DFT-r2SCAN gives Cd2CrVO6 (P21/c) a maximum on-site magnetic moment of 2.26 Bohr magnetons, a μ_0M of 0.00 T and a FM stabilisation energy against the most favourable competing order of -33 meV per magnetic atom.

r²SCAN+U gives TiCrLiO₄ (No. 91) a maximum on-site magnetic moment of 2.40 Bohr magnetons, a μ_0M of 0.00 T and a FM stabilisation energy against the most favourable competing order of -22 meV per magnetic atom.